Q: What does DFT-HSE06 give for the neutral point defect V_Cu (7-fold site) in Y₂Cu₂GeSn (P3m1) (24-atom supercell)?
A: The density of states within about 0.4 eV of the Fermi level is 0.180 states/eV per atom.